Calculated properties

- Ag4GaIn (C2/m, monoclinic): DFT-r2SCAN average Bader volume of Ag 18.9 Å³, average Bader volume of In 19.5 Å³, average Bader volume of Ga 16.6 Å³
- MnNi3 (R-3m, rhombohedral): DFT-r2SCAN average Bader volume of Mn 10.1 Å³, average Bader volume of Ni 11.5 Å³
- Cu2F6KTl (I422, tetragonal): r2SCAN+U average Bader volume of K 18.2 Å³, average Bader volume of Tl 24.2 Å³, average Bader volume of Cu 8.9 Å³, average Bader volume of F 13.0 Å³
- C20H18Fe3N4O18 (P-1, triclinic): r2SCAN+rVV10 average Bader volume of N 12.0 Å³, average Bader volume of H 2.7 Å³, average Bader volume of Fe 9.5 Å³, average Bader volume of C 7.4 Å³, average Bader volume of O 15.6 Å³
- Na3PaI6Br2 (C2/m): r2SCAN+rVV10 average Bader volume of Na 10.3 Å³, average Bader volume of Pa 20.9 Å³, average Bader volume of I 51.8 Å³, average Bader volume of Br 46.8 Å³
- CuF6MgZn (P42nm, tetragonal): r2SCAN+U average Bader volume of Cu 8.8 Å³, average Bader volume of Mg 4.5 Å³, average Bader volume of Zn 8.6 Å³, average Bader volume of F 13.1 Å³
- AlNb (P4/mmm, tetragonal): DFT-r2SCAN average Bader volume of Nb 18.2 Å³, average Bader volume of Al 15.2 Å³
- CrNi2Rh5 (I4/mmm, tetragonal): DFT-r2SCAN average Bader volume of Cr 9.4 Å³, average Bader volume of Ni 10.6 Å³, average Bader volume of Rh 14.6 Å³
- As2F12MnO4S2 (Fdd2, orthorhombic): r2SCAN+U average Bader volume of Mn 10.3 Å³, average Bader volume of As 5.1 Å³, average Bader volume of S 14.8 Å³, average Bader volume of O 18.0 Å³, average Bader volume of F 15.2 Å³
- Ac2MnO6Sn (C2/m, monoclinic): r2SCAN+U average Bader volume of Mn 9.3 Å³, average Bader volume of Ac 21.1 Å³, average Bader volume of Sn 9.6 Å³, average Bader volume of O 13.3 Å³
- GeI8Na6 (Fm-3m, cubic): r2SCAN+rVV10 average Bader volume of Na 10.0 Å³, average Bader volume of Ge 19.9 Å³, average Bader volume of I 53.4 Å³
- AuInSe2 (P-421m): r2SCAN+rVV10 average Bader volume of Au 28.0 Å³, average Bader volume of In 19.4 Å³, average Bader volume of Se 29.9 Å³